Simulation summary

Task: estimate the DFT-r2SCAN result for Zn3TeO6 (No. 14).
Answer: calculated lowest direct bandgap 2.02 eV and calculated Eg (with SOC) 2.03 eV

Task: estimate the GW (G₀W₀@HSE06) result for CoB2O4 (C2/c).
Answer: calculated lowest direct bandgap 5.09 eV, calculated Eg (with SOC) 5.09 eV, Z_VBM 0.78 and CBM quasiparticle weight Z 0.77

Task: estimate the DFT-HSE06 result for ZnRa2F6 (No. 139).
Answer: calculated bandgap energy 7.07 eV

Q: What does r2SCAN+U give for Nb2MnRa3O9 (No. 164)?
A: The mean local plus induced spin moment per Mn atom is 5 μB.

Q: What does r2SCAN+U+rVV10 give for In2MnCaCl6 (No. 148)?
A: The mean atomic volume is 26.8 Å³/atom.

Task: estimate the DFT-r2SCAN result for PdAg2Zn5 (I4/mmm).
Answer: D(EF) 0.26 per eV per atom

Q: What does r2SCAN shifted to the HSE06 gap give for MgNaBr2Cl (No. 63)?
A: The refractive index n along [100] at λ = 589 nm is 1.82, the refractive index for 589 nm light polarised parallel to the b-axis is 1.81 and the index of refraction along c at a wavelength of 589 nm is 1.79.

Q: What does DFT-r2SCAN give for GaSc4SbO (No. 63)?
A: The intraband plasma frequency is 2.20 eV, the Fermi-surface rms average of vF is 2.47 ×10⁵ m/s, the ρλ is 26.6 ×10⁻¹⁶ Ω m², the smallest principal plasma frequency is 2.04 eV, the Drude plasma energy (maximum over directions) is 2.42 eV and the resistivity × MFP along the best axis is 22.0 ×10⁻¹⁶ Ω m².